| Crystal | Space group | Theory | Theoretical VBM–CBM gap [eV] |
|---|---|---|---|
| Bi2MnRuO8 | Cmmm | HSE06 | 0.00 |